Computed values

At the DFT (PBEsol) level, Li2EuBO4 (I-42m) shows an energy to lift an f electron into the empty bands, in the Hubbard-I limit of 8.3 eV.
At the DFT (PBEsol) level, Ce2O2(CN2) (P-3m1) shows an energy to lift an f electron into the empty bands, in the Hubbard-I limit of 3.0 eV.
According to DFT (PBEsol), intermetallic Sm5MgBi3 (P63/mcm, No. 193) has an energy to lift an f electron into the empty bands, in the Hubbard-I limit of 5.4 eV.
At the DFT (PBEsol) level, SmMo2Si2C (P4/mmm) shows an energy to lift an f electron into the empty bands, in the Hubbard-I limit of 5.5 eV.
According to DFT (PBEsol), K2EuNbO4S (P4/nmm, No. 129) has an energy to lift an f electron into the empty bands, in the Hubbard-I limit of 8.3 eV.
At the DFT (PBEsol) level, EuIrAl2 (Cmcm) shows an energy to lift an f electron into the empty bands, in the Hubbard-I limit of 0.3 eV.
At the DFT (PBEsol) level, Sm3Tl5 (Cmcm) shows an energy to lift an f electron into the empty bands, in the Hubbard-I limit of 5.7 eV.
At the DFT (PBEsol) level, YbP2O4Cl (Pmmm, No. 47) shows an energy to lift an f electron into the empty bands, in the Hubbard-I limit of 8.3 eV.
At the DFT (PBEsol) level, Eu2PO3N (C2/m, No. 12) shows an energy to lift an f electron into the empty bands, in the Hubbard-I limit of 2.1 eV.
At the DFT (PBEsol) level, intermetallic Sm5CuBi3 (P-62m, No. 189) shows an energy to lift an f electron into the empty bands, in the Hubbard-I limit of 5.4 eV.
At the DFT (PBEsol) level, U2AsP (R-3m, No. 166) shows an energy to lift an f electron into the empty bands, in the Hubbard-I limit of 3.7 eV.
At the DFT (PBEsol) level, U3Rh2HgZn3 (P-62m) shows an energy to lift an f electron into the empty bands, in the Hubbard-I limit of 3.0 eV.
At the DFT (PBEsol) level, YbBi2O4Br (P4/mmm, No. 123) shows an energy to lift an f electron into the empty bands, in the Hubbard-I limit of 7.6 eV.
According to DFT (PBEsol), YbAs2O4Cl (P21/c, No. 14) has an energy to lift an f electron into the empty bands, in the Hubbard-I limit of 7.8 eV.
According to DFT (PBEsol), intermetallic YbNi2Sn (Fm-3m, No. 225) has an energy to lift an f electron into the empty bands, in the Hubbard-I limit of 5.2 eV.
According to DFT (PBEsol), NaEuAlNbO6 (Cm, No. 8) has an energy to lift an f electron into the empty bands, in the Hubbard-I limit of 8.5 eV.